glassy InGaZnO4, O atom (bonded to 1 In, 1 Ga and 1 Zn; 3.94 Å from the defect) at interstitial H (charge -1; as a hydroxyl; nearest metals Zn at 2.6 Å, Zn at 2.7 Å, In at 2.7 Å, In at 2.9 Å and Zn at 3.4 Å) by LAK on r²SCAN geometries (remark: such values missed their lab check; a learned potential made the glass; it may ionize in a larger cell; metals trap two of the electrons, and in HSE06 such forms are almost never as stable as charge +1) -> quadrupole coupling C_Q of ¹⁷O 5.27 MHz